Simulation summary

With PBEsol, we obtain for interstitial W in zinc-blende GeSi (F-43m) (ordered model, neutral) (remark: from a small supercell, whose images affect the defect strongly; the force constants are rough) a W–Si stretching force constant for the 4 nearest Si neighbors of 6.2 eV/Å² and a W–Ge stretching force constant for the 6 nearest Ge neighbors of 2.9 eV/Å².